C₁₇H₁₅N₂O₃P (P1̄, #2) was studied in r2SCAN+rVV10, where its C 2p electron count per atom (filled states) equals 2.8, its occupied C 2p band center relative to the valence band maximum equals -4.48 eV, its H 1s electron count per atom (filled states) equals 0.7, its occupied H 1s band center relative to the valence band maximum equals -5.90 eV, its P 3p electron count per atom (filled states) equals 1.7 and its occupied P 3p band center relative to the valence band maximum equals -5.57 eV.

Na2LaReN4 (Pmn21) was studied in r2SCAN, where its E_form equals -0.80 eV atom⁻¹.

Ti₂Pd₂InBi (I4̄2d, #122) was studied in r2SCAN, where its zz component of the Ti electric-field-gradient tensor in its principal axis system equals -1.88 ×10²¹ V/m², its Ti-site field-gradient asymmetry parameter equals 0.93, its abs(CQ) for Ti equals 11.2 MHz, its highest Ti NQR frequency equals 2.18 MHz, its zz component of the In electric-field-gradient tensor in its principal axis system equals -1.40 ×10²¹ V/m² and its In-site field-gradient asymmetry parameter equals 0.00.

Within r2SCAN, HfAuAl (P-62m) is found to have a dNN(Au–Al) of 2.59 Å and a dNN(Hf–Au) of 2.84 Å.

NaCeIn₄S₈ (R3m, #160) was studied in HSE06, where its theoretical band gap equals 0.72 eV.

Within r2SCAN, CuPdTe2 (C2/m) is found to have an E_form of -0.19 eV atom⁻¹.

Within r2SCAN, Ir₂ZrGa (I4/mmm, #139) is found to have a Bader volume averaged over Ir sites of 19.9 Å^3, a Bader volume averaged over Zr sites of 11.5 Å^3 and a Bader volume averaged over Ga sites of 12.0 Å^3.

Within r2SCAN+U shifted to the HSE06 gap, MgMo2O2(PO4)2 (P1) is found to have a long-wavelength refractive index of 2.11, a high-frequency dielectric constant of 4.44, a refractive index at 589 nm of 2.08, a long-wavelength birefringence of 0.760, a 589 nm birefringence of 0.359 and an E_onset (direct absorption, α = 1/μm) of 1.97 eV.

Within r2SCAN+rVV10, C₅H₄CuO₄ (P4₁2₁2, #92) is found to have a Cu 3d electron count per atom (filled states) of 9.2, an occupied Cu 3d band center relative to the valence band maximum of -2.07 eV, a H 1s electron count per atom (filled states) of 0.7, an occupied H 1s band center relative to the valence band maximum of -6.20 eV, a C 2p electron count per atom (filled states) of 2.4 and an occupied C 2p band center relative to the valence band maximum of -5.22 eV.

BaSrPb (Pnma, #62) was studied in r2SCAN, where its Bader volume averaged over Ba sites equals 35.4 Å^3, its Bader volume averaged over Sr sites equals 24.6 Å^3 and its Bader volume averaged over Pb sites equals 67.2 Å^3.

Within r2SCAN+U, Li2CrCl4 (C2/m) is found to have a net spin moment of 0.00 μ_B/atom.

Within r2SCAN+U, LaMgFeSnO₆ (Pc, #7) is found to have a ∂Eg/∂p of 5.5 meV/GPa, a theoretical band-gap deformation potential dE_g/d ln V of -0.95 eV, a theoretical dE_g^dir/d ln V of -1.20 eV, a logarithmic volume derivative of the magnetic moment of 0.02 and a hydrostatic bulk modulus of 172 GPa.

HfO2 (Pca21) was studied in r2SCAN, where its C11 equals 389 GPa, its C12 equals 148 GPa, its C13 equals 112 GPa, its C22 equals 418 GPa, its C23 equals 133 GPa and its C33 equals 411 GPa.

Within r2SCAN, Sc₈CoGa₃ (P6₃mc, #186) is found to have a R at λ = 450 nm of 51 %, a R at λ = 550 nm of 52 %, a R at λ = 633 nm of 52 % and a R at λ = 650 nm of 52 %.

C₁₂H₈CuI₂N₂O₄ (P2₁/c, #14) was studied in r2SCAN+rVV10, where its C44 equals 30.2 GPa, its C55 equals 12.2 GPa, its C66 equals 10.1 GPa, its C15 equals 3.9 GPa, its C25 equals -17.1 GPa and its C35 equals -6.0 GPa.

SrLaAsSe (R3m, #160) was studied in r2SCAN+rVV10, where its me* (∥ ab) equals 0.38 m0 and its me* along c equals 0.36 m0.